{"formula": "Co3In2Te2", "sg": "R-3m", "xc": "PET-OMat-S (machine-learned potential)", "E_f [eV atom⁻¹]": 0.03}
{"formula": "SbTaAs2I2", "sg": "P-6m2, no. 187", "xc": "PBE+D3(BJ)", "E_f [eV atom⁻¹]": -0.09}
{"formula": "PbCdSe2", "sg": "R-3m, no. 166", "xc": "DFT-LDA", "E_f [eV atom⁻¹]": -0.49}
{"formula": "NbW2Al6", "sg": "C222, no. 21", "xc": "MACE-MPA-0 (machine-learned potential)", "E_f [eV atom⁻¹]": -0.14}
{"formula": "Sr3HfVO7", "sg": "I4mm, no. 107", "xc": "r2SCAN meta-GGA", "remark": "doubtful: it includes the strain energy of another functional's geometry", "E_f [eV atom⁻¹]": -3.31}
{"formula": "Hf4Se3S5", "sg": "Cm, no. 8", "case": "Cm site ordering, fraction of unlike pairs = 50%", "xc": "PBEsol+D3(BJ)", "E_f [eV atom⁻¹]": -1.56}
{"formula": "Cu4SnAs4", "sg": "P-43m, no. 215", "xc": "r2SCAN meta-GGA", "E_f [eV atom⁻¹]": 0.14}
{"formula": "W5Co3Pt2", "sg": "P4/mmm, no. 123", "xc": "rev-vdW-DF2", "remark": "doubtful: it includes the strain energy of another functional's geometry", "E_f [eV atom⁻¹]": -0.07}
{"formula": "Sn2SSe", "sg": "R-3m, no. 166", "xc": "DFT-LDA", "E_f [eV atom⁻¹]": -0.50}
{"formula": "SrHfRu2Si2", "sg": "P4mm, no. 99", "xc": "MACE-MPA-0 (machine-learned potential)", "E_f [eV atom⁻¹]": -0.55}
{"formula": "Hg5STe4", "sg": "I4/mmm", "xc": "PET-MAD-S 1.6 (machine-learned potential)", "E_f [eV atom⁻¹]": -0.05}
{"formula": "Na2Cd3Te4", "sg": "P-43m, no. 215", "xc": "PET-OMat-S (machine-learned potential)", "E_f [eV atom⁻¹]": -0.58}
{"formula": "AgBiNb2O6", "sg": "Pmm2, no. 25", "xc": "DFT (PBEsol)", "E_f [eV atom⁻¹]": -1.88}
{"formula": "Hg2CrO4", "sg": "C2/c, no. 15", "xc": "rev-vdW-DF2", "E_f [eV atom⁻¹]": -1.23}
{"formula": "scandium(III) telluride", "sg": "R-3m, no. 166", "xc": "DFT-LDA", "E_f [eV atom⁻¹]": -1.23}
{"formula": "tungsten trisulfide", "sg": "P4/nmm, no. 129", "xc": "PET-MAD-S 1.6 (machine-learned potential)", "E_f [eV atom⁻¹]": -0.15}
{"formula": "TiMo", "sg": "R-3m, no. 166", "xc": "DFT (PBEsol)", "E_f [eV atom⁻¹]": 0.17}
{"formula": "KLaHf2Se6", "sg": "P4/mmm, no. 123", "xc": "DFT (PBE)", "remark": "doubtful: it includes the strain energy of another functional's geometry", "E_f [eV atom⁻¹]": -1.33}
{"formula": "LuPtNiSi2", "sg": "I4mm, no. 107", "xc": "SCAN", "remark": "doubtful: it includes the strain energy of another functional's geometry", "E_f [eV atom⁻¹]": -0.93}
{"formula": "Ba2PbHf3O9", "sg": "P4/mmm, no. 123", "xc": "MACE-MPA-0 (machine-learned potential)", "E_f [eV atom⁻¹]": -3.25}
{"formula": "HfSi3C2Ge2", "sg": "P3m1", "xc": "SCAN", "remark": "doubtful: it includes the strain energy of another functional's geometry", "E_f [eV atom⁻¹]": 0.08}
{"formula": "CaHgPbSe3", "sg": "P-6, no. 174", "xc": "DFT (PBE)", "E_f [eV atom⁻¹]": -0.50}
{"formula": "CdSnO2", "sg": "P4/mmm, no. 123", "xc": "DFT (PBE)", "E_f [eV atom⁻¹]": -0.91}
{"formula": "TaVN2", "sg": "P-6, no. 174", "xc": "DFT (PBE)", "E_f [eV atom⁻¹]": -1.11}